Computed values

bare NiAl(110), I atom (in I3Ti; bonded to Ti; one of 2 alike) of reacted TiI4 (split into I3Ti (on Ni) and I (on Al and Ni)), coverage 1.08 per nm² by r2SCAN ΔSCF on r2SCAN+rVV10 geometries (remark: not checked against measurements; other products may be lower) -> core-level I 3d5/2 binding-energy shift (relative to I bonded to Ti in gaseous titanium tetraiodide, after adding the adsorbate-free surface's work function) -1.76 eV, initial-state part of the I 3d5/2 shift (relative to I bonded to Ti in gaseous titanium tetraiodide, after adding the adsorbate-free surface's work function) 0.23 eV, final-state (screening) part of the I 3d5/2 shift (relative to I bonded to Ti in gaseous titanium tetraiodide, after adding the adsorbate-free surface's work function) -1.99 eV
hydroxylated α-cristobalite SiO₂(101) (single silanols, 4.9 OH/nm²), band of the antisymmetric In-C stretch of CH3 bonded to In (one mode per cell) at the reacting site after the step O-H* + InMe3 → O-InMe2* + CH4, computational cell 1.6 nm² in area by r2SCAN+rVV10 (remark: not checked against measurements; the product may have lower forms) -> integrated IR absorption intensity per cell, polarised along the surface normal 0.5 km/mol
gaseous AlMe2(NiPr2), name: (diisopropylamido)dimethylaluminium by ωB97M-V without VV10//ωB97X-D3(BJ) (remark: not checked against measurements) -> mean static electronic polarisability 20.0 Å³
gas-phase reaction AsH2(OiPr) → AsH3 + Me2CO by CCSD(T)//PBE0-D3(BJ) (remark: not checked against measurements) -> ΔH_rxn at 298 K 23.3 kJ/mol
TaN–monoclinic HfO₂–TaN junction with all three layers (001)-oriented, mean line of the regular O atoms 3 to 5.5 Å from the metal in the monoclinic HfO2(001) in a stack by PBEsol ΔSCF on r2SCAN geometries (remark: one small model of the interface; the stack has a lower, rebuilt form; the oxide's binding energies are probably too high) -> E_B(O 1s) relative to E_F, calibrated to one measured peak 531.68 eV
bare NiSi(010), in the setting Pnma, whose b is the shortest axis, F atom (bonded to W; F-W 1.83 Å; one of 2 alike) of intact adsorbed WF6, coverage 0.89 per nm² by RPBE ΔSCF on r2SCAN+rVV10 geometries (remark: not checked against measurements; the thin slab distorts; the surface is metastable, as it has a lower form; partly dissociated, with a bond stretched by over 18%; at best metastable, as a reacted form is lower) -> F 1s binding energy shift relative to F bonded to W in gas-phase WF₆ (work function of the adsorbate-free surface added) -3.50 eV
amorphous Nb2O5, one Ar atom, at one cell's bottleneck, in a ring of 6 Nb and 6 O atoms, centred 1.82 Å from the nearest atom of the undisturbed glass, closest contact Ar to O 2.63 Å by rev-vdW-DF2 on r2SCAN+rVV10 geometries (remark: not checked against measurements; a learned potential made the glass; bonds of the glass change; the top is approximate, as no saddle converged) -> E_TS − E_gas for permeation (TS: highest point of the easiest path through the glass, gas: free-gas reference state) 1.92 eV, diffusion barrier (highest point on the lowest-barrier path through the glass, relative to the lowest-energy site) 1.74 eV
Hf₀.₅Zr₀.₅O₂:Ga,F (P21/c monoclinic) with 6.25% cation-site Ga and 3.12% anion-site F, fully relaxed, single Hf₁₅Zr₁₅Ga₂O₆₂F₂ SQS by DFT (PBEsol) (remark: not checked against measurements) -> shortest pseudocubic lattice parameter 5.111 Å, intermediate pseudocubic lattice parameter 5.166 Å, longest pseudocubic lattice parameter 5.301 Å
Cu2O(100) with 5.6 bridging OH per nm² (a model of copper's native oxide), reaction O-H* + Ru(cymene)(chd) → O-Ru(chd)(cymene·H)* (Ru(cymene)(chd) = (1,3-cyclohexadiene)(p-cymene)ruthenium), 1.43 nm² cell by optB88-vdW//r2SCAN+rVV10 (remark: r2SCAN+rVV10 missed its lab check on barriers; a lower path may exist; crowded by its periodic images) -> surface reaction barrier starting from the adsorbed state 1.83 eV
reaction 3 IrCl(CO)3(g) + 13/6 Si3H8(g) → Ir3Si5(s) + 3/2 SiCl2(g) + 9 CO(g) + 26/3 H2(g) by rev-vdW-DF2 (remark: this method missed its lab check, putting depositions too far uphill) -> electronic energy change of the reaction, ΔE -0.65 eV, ΔG_rxn (200 °C, each gas at 1 bar) -9.28 eV, ΔG_rxn (300 °C, each gas at 1 bar) -10.89 eV, ΔG_rxn (400 °C, each gas at 1 bar) -12.49 eV
polar o-ZrO₂ with 3.12% of the cations replaced by Ba and 1.56% of the O sites left vacant as compensation, -3% biaxially strained (001) film, disorder represented by a single Zr₃₁BaO₆₃ SQS, concerted polarization flip, polar and spacer layers exchanging roles by r2SCAN+rVV10 (remark: this method missed its lab check; real films switch at far lower fields) -> ideal coercive field from the steepest point of the switching energy profile, forward 12.0 MV/cm, backward-switching intrinsic E_c, from the steepest gradient of the energy–polarization path 8.5 MV/cm
Langmuir–Hinshelwood step MoO₂Br₂* + Si* → MoO₂Br* + SiBr* on the (110) surface of Mo precovered with 10.7 Si per nm², slab area 1.12 × 10⁻¹⁴ cm² per cell by harmonic transition-state theory on optB88-vdW//rev-vdW-DF2 (remark: the same calculation in rev-vdW-DF2 missed its lab check on clean surfaces' barriers; an adsorbed state may be short-lived; the surface itself rearranges; only an estimate, as no saddle converged; may be too fast, as any rise to the separated fragments isn't counted) -> log10 of the forward rate constant in site⁻¹ s⁻¹ at 200 °C and unit coverages 7.8, log10 of the forward rate constant in site⁻¹ s⁻¹ at 300 °C and unit coverages 8.5, log10 of the forward rate constant in site⁻¹ s⁻¹ at 400 °C and unit coverages 8.9
bare W(110) versus amorphous Si3N4 with 4.3 NH2 and 4.3 NH per nm², initial uptake of HfCl4 after the inhibitor 2,2,6,6-tetramethyl-3,5-heptanedione (enol) (100 Pa; a layer with a one-molecule gap in each cell wherever it stays), precursor at 10 Pa by transition-state theory on r2SCAN+rVV10 (no better than guessing on published processes) (remark: this method missed its lab check on sticking probabilities; first steps on ideal surfaces, not a film's selectivity; one patch of a glass that a learned potential made; the slab has a lower form; this approach missed its lab check on selectivity; uptake on Si3N4 may be too high; uptake on W(110) may be too high) -> log10 of the ratio of the uptake rate on W(110) to that on Si₃N₄ at 150 °C 0.0, log10 of the ratio of the uptake rate on W(110) to that on Si₃N₄ at 250 °C 0.0, log10 of the ratio of the uptake rate on W(110) to that on Si₃N₄ at 350 °C 0.0
2×1-reconstructed Si₀.₅Ge₀.₅(100) surface, one F per dimer atom, etch step F2(g) → F (on a further Si and a further Ge) + F (on its neighbour Ge), with the surface's Si-Ge parted (the first reaction of F2 near the Ge-Ge back bond of (*Ge)2(*SiF)GeF), periodic surface cell, 1.22 nm² in area by transition-state theory on rev-vdW-DF2//r2SCAN+rVV10 (remark: r2SCAN+rVV10 missed its lab check on barriers; another bond may react more easily; one random arrangement of the alloy) -> log10 of the rate of passing over the activation barrier in s⁻¹ per available site, gas reactant at 1 Torr, 250 °C 4.4, log10 of the rate of passing over the activation barrier in s⁻¹ per available site, gas reactant at 1 Torr, 600 °C 4.0
dissociative electron ionisation of an isolated WO₂Cl molecule giving neutral WOCl, O⁺ and 2 outgoing electrons by B2GP-PLYP-D3(BJ)//ωB97X-D3(BJ) (remark: not checked against measurements) -> 0 K thermochemical limit for the reaction 20.96 eV
gas-phase dissociative ionization e⁻ + GaMe2(NEt2) → GaMe(NEt2) + CH3⁺ + 2 e⁻ by r2SCAN-D4//ωB97X-D3(BJ) (remark: not checked against measurements) -> 0 K thermochemical limit for the reaction 13.16 eV
bare TiN(100), C atom (bonded to 3 H and Si; one of 3 alike) of intact adsorbed trimethyl(pyrrolidino)silane, coverage 0.86 per nm² by r2SCAN+rVV10 -> minimum C–H bond length 1.09 Å, C-H bond length (max) 1.10 Å, interatomic distance between bonded C and Si atoms 1.87 Å, height above the topmost non-hydrogen atom of the adsorbate-free surface 2.8 Å
amorphous In-Ga-Zn-O (In:Ga:Zn = 4:2:3), O atom (bonded to 1 In, 1 Ga and 2 Zn; 3.30 Å from the defect) at an O vacancy (charge 0; the missing O was bonded to 3 In and 1 Zn; nearest metals In at 1.8 Å, Zn at 1.8 Å, In at 2.5 Å, In at 3.1 Å and Zn at 3.6 Å) by LAK on r2SCAN geometries (remark: such values missed their lab check; a learned potential made the glass) -> ¹⁷O C_Q -2.13 MHz
amorphous hydrogenated silicon carbonitride (a-SiCN:H) containing 39 at.% hydrogen (Si₃₆N₂₂C₂₈H₅₄ model), reaction Si-C + H2 → Si-H + H-C of one molecule with one Si-C bond, 3 typical bonds, averaged by rev-vdW-DF2 on r2SCAN+rVV10 geometries (remark: the same calculation in r2SCAN+rVV10 missed its lab check on reaction energies; the glass is a bond-switching model) -> ΔE_rxn (vs. free molecule + empty glass, negative = favourable) 1.54 eV
low-density a-InGaZnO₄ (ρ = 5.53 g/cm³), In atom (bonded to 5 O and 1 H; to 6 O without the defect; 2.19 Å from the defect) at an O vacancy holding two H (charge 0; as two H on metals; the missing O was bonded to 1 In and 2 Ga; nearest metals Ga at 1.6 Å, In at 2.2 Å, Ga at 2.5 Å, Zn at 2.9 Å and Ga at 3.6 Å) by r2SCAN meta-GGA (remark: such values missed their lab check, which had only other elements; a learned potential made the glass) -> C_Q(¹¹⁵In) 291 MHz, quadrupole asymmetry parameter η 0.84
reaction Ru(cymene)(tmm)(g) → Ru(s) + 9 C(s) + 5 CH4(g), cymene: p-cymene, tmm: trimethylenemethane by RPBE//rev-vdW-DF2 (remark: this method missed its lab check, putting depositions too far uphill) -> electronic energy change of the reaction, ΔE -4.86 eV, ΔG_rxn (200 °C, each gas at 1 bar) -7.49 eV, ΔG_rxn (300 °C, each gas at 1 bar) -7.97 eV, ΔG_rxn (400 °C, each gas at 1 bar) -8.43 eV
bare Ru(0001) slab, reaction HfCp(NMe2)3 → C11H22HfN3* + H* (by C-H scission; HfCp(NMe2)3 = (cyclopentadienyl)tris(dimethylamido)hafnium) at a full inhibitor layer of C6H6 (bound by C6H6 → C6H6*; 2.5 per nm²), 1.57 nm² of surface per supercell by optB88-vdW//r2SCAN+rVV10 (remark: not checked against measurements; the inhibitors move aside, over an unknown barrier) -> transition-state energy relative to the separated reactants 0.57 eV, surface reaction barrier starting from the adsorbed state 1.52 eV, change in transition-state energy on inhibition, inhibited minus uninhibited, most favourable site on each surface 2.74 eV
amorphous Al2O3 with 7.2 OH per nm², reaction O-H* + AlMe3 → O-AlMe2* + CH4 (AlMe3 = trimethylaluminium) at a full inhibitor layer of acetic acid (bound by AcOH + OH* → C2H3O2* + H2O; 5.4 per nm²), 1.11 nm² cell, gas at 10 Pa by transition-state theory on HSE06-D3(BJ)//r2SCAN+rVV10 (remark: not checked against measurements; from a constrained structure, not a true saddle; one patch of a glass that a learned potential made; the reference layer relaxed to a lower form; the slab has a lower form; with estimated vibrations) -> activation energy for reaction out of the adsorbed state from the Arrhenius equation at 250 °C 1.39 eV, log10 of the forward rate constant from the adsorbed state (s⁻¹) at 250 °C -0.3, log10 of the back-reaction rate constant in s⁻¹ at 250 °C 8.8, log10 of the reactive sticking probability at 250 °C -7.2
amorphous gallium-zinc oxide (1:2 Ga:Zn), Zn atom (neighbours O at 1.88, 1.95, 2.00 and 2.02 Å; nearest metal Ga at 2.56 Å; 3.62 Å from the defect) at an O vacancy holding one H (charge 0; as H on metal; the missing O was bonded to 1 Ga and 2 Zn; nearest metals Zn at 1.4 Å, Zn at 2.0 Å, Ga at 2.6 Å, Ga at 3.2 Å and Zn at 3.5 Å) by LAK on r2SCAN geometries (remark: not checked against measurements; a learned potential made the glass; the isotropic part lacks core polarization; this form is never the stable one in HSE06) -> ⁶⁷Zn isotropic hyperfine parameter A_iso -8.3 MHz, smallest-magnitude principal value of the ⁶⁷Zn hyperfine tensor -8.1 MHz, intermediate-magnitude principal value of the ⁶⁷Zn hyperfine tensor -8.2 MHz, principal value of A(⁶⁷Zn) with the largest magnitude -8.7 MHz